amorphous InGaZnO4 (cooled at 270 K/ps), In atom (with a share of the trapped electrons; neighbours O at 2.11, 2.18, 2.19, 2.44 and 2.58 Å; nearest metal Ga at 2.72 Å; 1.71 Å from the defect) at an O vacancy (charge 0; the missing O was bonded to 2 In and 1 Ga; nearest metals Ga at 1.6 Å, In at 1.7 Å, In at 2.5 Å, In at 3.5 Å and In at 3.5 Å) by r2SCAN ΔSCF (remark: not checked against measurements; a learned potential made the glass) → In 3d core-level shift (CLS) from the mean In binding energy in the pristine film -0.03 eV